Calculated properties

Q: What does optB86b-vdW give for AbA/BcB/CaC-stacked 3-layer WS$_2$ (sites lettered from the bottom, anions in capitals) (remark: not checked against measurements)?
A: The E$_{VBM}$ − E$_{vac}$ (top side) is -5.452 eV and the conduction band edge with respect to the vacuum level above the slab is -4.211 eV.

Task: estimate the rev-vdW-DF2 with spin-orbit coupling result for a MoS$_2$ monolayer on a polar α-In$_2$Se$_3$ monolayer (√7×√7 on 2×2 cells, rotated by 19°, the polar layer strained to fit, the polar layer's dipole towards MoS2, which lies on its fourfold side) (remark: not checked against measurements).
Answer: valence band maximum relative to the vacuum above (at 0.73 of the way from Γ to M in the supercell's folded zone) -5.551 eV, fraction of the VBM probability density in layer 1 from the bottom 100 %, fraction of the VBM probability density in layer 2 from the bottom 0.00 %, energy of the conduction band bottom at the supercell zone center relative to the top-side vacuum -4.787 eV, layer-resolved CBM weight (layer 1, numbered bottom to top) 89 % and layer-resolved CBM weight (layer 2, numbered bottom to top) 11 %

Task: estimate the rev-vdW-DF2 with spin-orbit coupling result for a 5-layer stack of MoS2 in AbA BaB AcA CaC AcA stacking (sites lettered from the bottom, anions in capitals) (remark: not checked against measurements).
Answer: absolute Γ-point VBM position (referenced to the vacuum above) -5.554 eV, fraction of the VBM probability density in layer 1 from the bottom 3 %, fraction of the VBM probability density in layer 2 from the bottom 19 %, fraction of the VBM probability density in layer 3 from the bottom 40 %, fraction of the VBM probability density in layer 4 from the bottom 31 % and fraction of the VBM probability density in layer 5 from the bottom 7 %

Q: What does r2SCAN+rVV10 give for a MoSe$_2$/WSe$_2$/MoSe$_2$ trilayer with AbA CaC AbA stacking (sites lettered from the bottom, anions in capitals, strained to a common lattice) (remark: not checked against measurements)?
A: The absolute Γ-point VBM position (referenced to the vacuum above) is -5.226 eV, the fraction of the VBM probability density in layer 1 from the bottom is 19 %, the fraction of the VBM probability density in layer 2 from the bottom is 63 %, the fraction of the VBM probability density in layer 3 from the bottom is 19 %, the conduction band edge at K with respect to the vacuum level above the slab is -4.007 eV and the layer-resolved CBM weight (layer 1, numbered bottom to top) is 50 %.

Q: What does rev-vdW-DF2 with spin-orbit coupling give for a WS$_2$ monolayer on a polar CuInP$_2$Se$_6$ monolayer (2×2 on 1×1 cells, the polar layer strained to fit, the polar layer's dipole away from WS2, which lies on its side without the Cu) (remark: not checked against measurements)?
A: The valence band maximum relative to the vacuum above (at K in the supercell's folded zone) is -5.734 eV, the fraction of the VBM probability density in layer 1 from the bottom is 0.00 %, the fraction of the VBM probability density in layer 2 from the bottom is 100 %, the energy of the conduction band bottom at the supercell zone center relative to the top-side vacuum is -4.793 eV, the layer-resolved CBM weight (layer 1, numbered bottom to top) is 96 % and the layer-resolved CBM weight (layer 2, numbered bottom to top) is 4 %.

Q: What does DFT-LDA give for 1L-SnS (SnS-type) (at -4% biaxial strain, relaxed from a polar start) (remark: not checked against measurements; it has no polar well)?
A: The E$_{VBM}$ − E$_{vac}$ (top side) is -4.601 eV and the conduction band edge with respect to the vacuum level above the slab is -3.477 eV.

Task: estimate the DFT-LDA result for a vdW heterobilayer with WSe$_2$ as the bottom layer and H-WSTe as the top layer (Te-W-S, Te at the interface) in AbA CbC registry (sites lettered from the bottom, anions in capitals, strained to a common lattice) (remark: not checked against measurements).
Answer: E$_{VBM}$ − E$_{vac}$ (top side) -6.045 eV and conduction band edge with respect to the vacuum level above the slab -4.989 eV

Task: estimate the r2SCAN+rVV10 result for AbC AcB-stacked antiparallel bilayer PtSe$_2$ (under a vertical pressure of 4 GPa, sites lettered from the bottom, anions in capitals) (remark: not checked against measurements).
Answer: VBM relative to the vacuum level above (at 0.21 of the way from Γ to K) -5.107 eV, fraction of the VBM probability density in layer 1 from the bottom 53 %, fraction of the VBM probability density in layer 2 from the bottom 47 %, energy of the conduction band bottom at 0.50 of the Γ-to-M distance, measured from the vacuum level above -4.525 eV, layer-resolved CBM weight (layer 1, numbered bottom to top) 46 % and layer-resolved CBM weight (layer 2, numbered bottom to top) 55 %

Task: estimate the optB86b-vdW result for a bilayer of PtSSe (S-Pt-Se from the bottom) on H-MoTe2 in AbA BaC stacking (sites lettered from the bottom, anions in capitals, strained to a common lattice) (remark: not checked against measurements).
Answer: E$_{VBM}$ − E$_{vac}$ (top side) -4.774 eV and conduction band edge with respect to the vacuum level above the slab -4.312 eV

Task: estimate the rev-vdW-DF2 result for a GaS monolayer on a polar CuInP$_2$S$_6$ monolayer (√3×√3 on 1×1 cells, rotated by 30°, the polar layer strained to fit, the polar layer's dipole away from GaS, which lies on its side without the Cu) (remark: not checked against measurements).
Answer: E$_{VBM}$ − E$_{vac}$ (top side) -6.353 eV and conduction band edge with respect to the vacuum level above the slab -5.109 eV

Task: estimate the rev-vdW-DF2 result for monolayer H-MoTe2 on a polar monolayer of CuInP2S6 (√3×√3 on 1×1 cells, rotated by 30°, the polar layer strained to fit, the polar layer's dipole towards H-MoTe2, which lies on its side with the Cu) (remark: not checked against measurements).
Answer: E$_{VBM}$ − E$_{vac}$ (top side) -5.094 eV and conduction band edge with respect to the vacuum level above the slab -4.141 eV

Task: estimate the rev-vdW-DF2 result for a 3-layer stack of GaSe in AbbA CaaC AccA stacking (sites lettered from the bottom, anions in capitals) (remark: not checked against measurements).
Answer: E$_{VBM}$ − E$_{vac}$ (top side) -5.514 eV and conduction band edge with respect to the vacuum level above the slab -4.355 eV

Q: What does r2SCAN+rVV10 give for an antiparallel bilayer of boron phosphide on WS2 in AbA Ba stacking (sites lettered from the bottom, anions in capitals, strained to a common lattice) (remark: not checked against measurements)?
A: The VBM at K relative to the vacuum level above is -5.314 eV, the fraction of the VBM probability density in layer 1 from the bottom is 1 %, the fraction of the VBM probability density in layer 2 from the bottom is 99 %, the conduction band edge at K with respect to the vacuum level above the slab is -4.197 eV, the layer-resolved CBM weight (layer 1, numbered bottom to top) is 5 % and the layer-resolved CBM weight (layer 2, numbered bottom to top) is 95 %.

Q: What does r²SCAN give for ML NbOBr$_2$ (structure type: NbOI$_2$) (at -2% biaxial strain, relaxed from a polar start) (remark: not checked against measurements; it has no polar well)?
A: The E$_{VBM}$ − E$_{vac}$ (top side) is -6.050 eV and the conduction band edge with respect to the vacuum level above the slab is -4.970 eV.

Q: What does optB86b-vdW give for the SnSe$_2$ monolayer supported on a polar α-In$_2$Se$_3$-like Ga$_2$Se$_3$ monolayer (1×1 on 1×1 cells, the polar layer strained to fit, the polar layer's dipole away from SnSe2, which lies on its sixfold side) (remark: not checked against measurements)?
A: The E$_{VBM}$ − E$_{vac}$ (top side) is -6.101 eV and the conduction band edge with respect to the vacuum level above the slab is -5.371 eV.

Q: What does HSE06 on r2SCAN+rVV10 geometries give for a parallel bilayer of H-WTe2 on H-MoTe2 in AbA CaC stacking (sites lettered from the bottom, anions in capitals, strained to a common lattice) (remark: not checked against measurements)?
A: The VBM at K relative to the vacuum level above is -5.002 eV, the fraction of the VBM probability density in layer 1 from the bottom is 0.00 %, the fraction of the VBM probability density in layer 2 from the bottom is 100 %, the conduction band edge at K with respect to the vacuum level above the slab is -3.627 eV, the layer-resolved CBM weight (layer 1, numbered bottom to top) is 100 % and the layer-resolved CBM weight (layer 2, numbered bottom to top) is 0.00 %.

Q: What does rev-vdW-DF2 give for a 4-layer stack of BN in Ab Bc Ca Ac stacking (sites lettered from the bottom, anions in capitals) (remark: not checked against measurements)?
A: The E$_{VBM}$ − E$_{vac}$ (top side) is -5.759 eV and the conduction band edge with respect to the vacuum level above the slab is -1.740 eV.

Q: What does DFT-LDA give for the Ga$_2$Se$_3$ analogue of monolayer α-In$_2$Se$_3$ (relaxed from a polar start, fourfold metal below and sixfold above) (remark: not checked against measurements)?
A: The E$_{VBM}$ − E$_{vac}$ (top side) is -6.167 eV and the conduction band edge with respect to the vacuum level above the slab is -5.169 eV.

Q: What does rev-vdW-DF2 give for a SnSe$_2$ monolayer on a polar CuInP$_2$Se$_6$ monolayer (√3×√3 on 1×1 cells, rotated by 30°, the polar layer strained to fit, the polar layer's dipole away from SnSe2, which lies on its side without the Cu) (remark: not checked against measurements)?
A: The E$_{VBM}$ − E$_{vac}$ (top side) is -6.161 eV and the conduction band edge with respect to the vacuum level above the slab is -5.548 eV.

Task: estimate the rev-vdW-DF2 result for a parallel bilayer of WSe2 in AbA BcB stacking (at -2% biaxial strain, sites lettered from the bottom, anions in capitals) (remark: not checked against measurements).
Answer: E$_{VBM}$ − E$_{vac}$ (top side) -5.245 eV and conduction band edge with respect to the vacuum level above the slab -3.947 eV

Task: estimate the r2SCAN+rVV10 result for an AbC BcA-stacked parallel SnS$_2$-on-HfS$_2$ heterobilayer (sites lettered from the bottom, anions in capitals, strained to a common lattice) (remark: not checked against measurements).
Answer: absolute Γ-point VBM position (referenced to the vacuum above) -6.795 eV, fraction of the VBM probability density in layer 1 from the bottom 99 %, fraction of the VBM probability density in layer 2 from the bottom 1 %, conduction band minimum at M relative to the top vacuum level -5.263 eV, layer-resolved CBM weight (layer 1, numbered bottom to top) 48 % and layer-resolved CBM weight (layer 2, numbered bottom to top) 52 %

Task: estimate the HSE06 on r2SCAN+rVV10 geometries result for the BN monolayer supported on a polar α-In$_2$Se$_3$-like In$_2$Te$_3$ monolayer (√3×√3 on 1×1 cells, rotated by 30°, the polar layer strained to fit, the polar layer's dipole away from BN, which lies on its sixfold side) (remark: not checked against measurements).
Answer: valence band maximum relative to the vacuum above (at 0.29 of the way from Γ to M in the supercell's folded zone) -5.782 eV, fraction of the VBM probability density in layer 1 from the bottom 99 %, fraction of the VBM probability density in layer 2 from the bottom 1 %, energy of the conduction band bottom at the supercell zone center relative to the top-side vacuum -4.478 eV, layer-resolved CBM weight (layer 1, numbered bottom to top) 100 % and layer-resolved CBM weight (layer 2, numbered bottom to top) 0.00 %

Q: What does HSE06 on r2SCAN+rVV10 geometries give for an antiparallel bilayer of GaSe-type AlS on H-MoTe2 in AbA BaaB stacking (sites lettered from the bottom, anions in capitals, strained to a common lattice) (remark: not checked against measurements)?
A: The VBM at K relative to the vacuum level above is -5.182 eV, the fraction of the VBM probability density in layer 1 from the bottom is 100 %, the fraction of the VBM probability density in layer 2 from the bottom is 0.00 %, the conduction band minimum at M relative to the top vacuum level is -3.945 eV, the layer-resolved CBM weight (layer 1, numbered bottom to top) is 3 % and the layer-resolved CBM weight (layer 2, numbered bottom to top) is 97 %.

Task: estimate the optB86b-vdW result for the WS$_2$ monolayer supported on a polar α-In$_2$Se$_3$-like Al$_2$Se$_3$ monolayer (2×2 on √3×√3 cells, rotated by 30°, the polar layer strained to fit, the polar layer's dipole towards WS2, which lies on its fourfold side) (remark: not checked against measurements).
Answer: E$_{VBM}$ − E$_{vac}$ (top side) -4.609 eV and conduction band edge with respect to the vacuum level above the slab -3.995 eV

Task: estimate the HSE06 on r2SCAN+rVV10 geometries result for a bilayer of α-In2Se3 (fourfold side down) on α-In2Se3 (fourfold side up) in AcBbA BcCaB stacking (at +1% biaxial strain, sites lettered from the bottom, anions in capitals) (remark: not checked against measurements; a layer's own planes slip at some shifts, so it may keep its form only by symmetry).
Answer: valence-band maximum (VBM) aligned to the vacuum above the slab (at a fraction 0.30 of the Γ→M line) -7.006 eV, fraction of the VBM probability density in layer 1 from the bottom 88 %, fraction of the VBM probability density in layer 2 from the bottom 12 %, CBM energy at the Γ point referenced to the top-surface vacuum level -5.762 eV, layer-resolved CBM weight (layer 1, numbered bottom to top) 48 % and layer-resolved CBM weight (layer 2, numbered bottom to top) 52 %

Q: What does GGA-PBEsol give for a CuInP$_2$S$_6$ monolayer (CuInP$_2$S$_6$-type) (at -4% biaxial strain, relaxed from a polar start, dipole pointing up) (remark: not checked against measurements)?
A: The E$_{VBM}$ − E$_{vac}$ (top side) is -5.463 eV and the conduction band edge with respect to the vacuum level above the slab is -3.652 eV.

Task: estimate the r2SCAN+rVV10 result for AbC AcB-stacked antiparallel bilayer PtS$_2$ (under a vertical pressure of 1 GPa, sites lettered from the bottom, anions in capitals) (remark: not checked against measurements).
Answer: VBM relative to the vacuum level above (at 0.25 of the way from Γ to K) -6.015 eV, fraction of the VBM probability density in layer 1 from the bottom 55 %, fraction of the VBM probability density in layer 2 from the bottom 45 %, energy of the conduction band bottom at 0.50 of the Γ-to-M distance, measured from the vacuum level above -4.746 eV, layer-resolved CBM weight (layer 1, numbered bottom to top) 41 % and layer-resolved CBM weight (layer 2, numbered bottom to top) 59 %

Q: What does r2SCAN+rVV10 give for 1L-NbOI$_2$ (NbOI$_2$-type) (at +2% strain along the metal-oxygen chain axis with the other axis held, relaxed from a polar start) (remark: not checked against measurements)?
A: The valence band maximum relative to the vacuum above (at X) is -5.540 eV and the conduction band edge at Y with respect to the vacuum level above the slab is -4.258 eV.

Task: estimate the r2SCAN+rVV10 result for a parallel bilayer of CdBr2 on InSe in AbbA CaB stacking (sites lettered from the bottom, anions in capitals, strained to a common lattice) (remark: not checked against measurements).
Answer: VBM relative to the vacuum level above (at 0.26 of the way from Γ to K) -6.175 eV, fraction of the VBM probability density in layer 1 from the bottom 95 %, fraction of the VBM probability density in layer 2 from the bottom 5 %, CBM energy at the Γ point referenced to the top-surface vacuum level -4.181 eV, layer-resolved CBM weight (layer 1, numbered bottom to top) 81 % and layer-resolved CBM weight (layer 2, numbered bottom to top) 19 %

Task: estimate the r2SCAN+rVV10 result for 1L-WSSe on 1L-MoSe$_2$ (AbA/CaC, S-W-Se bottom to top) (sites lettered from the bottom, anions in capitals, strained to a common lattice) (remark: not checked against measurements).
Answer: absolute Γ-point VBM position (referenced to the vacuum above) -4.727 eV, fraction of the VBM probability density in layer 1 from the bottom 53 %, fraction of the VBM probability density in layer 2 from the bottom 47 %, conduction band edge at K with respect to the vacuum level above the slab -3.636 eV, layer-resolved CBM weight (layer 1, numbered bottom to top) 0.00 % and layer-resolved CBM weight (layer 2, numbered bottom to top) 100 %

Task: estimate the GGA-PBEsol result for an SnS-type monolayer of GeS (at -2% biaxial strain, relaxed from a polar start) (remark: not checked against measurements).
Answer: E$_{VBM}$ − E$_{vac}$ (top side) -4.264 eV and conduction band edge with respect to the vacuum level above the slab -3.363 eV

Task: estimate the HSE06 on r2SCAN+rVV10 geometries result for an antiparallel bilayer of HfSe2 on GaSe in AbbA BaC stacking (sites lettered from the bottom, anions in capitals, strained to a common lattice) (remark: not checked against measurements).
Answer: absolute Γ-point VBM position (referenced to the vacuum above) -6.100 eV, fraction of the VBM probability density in layer 1 from the bottom 0.00 %, fraction of the VBM probability density in layer 2 from the bottom 100 %, conduction band minimum at M relative to the top vacuum level -4.817 eV, layer-resolved CBM weight (layer 1, numbered bottom to top) 0.00 % and layer-resolved CBM weight (layer 2, numbered bottom to top) 100 %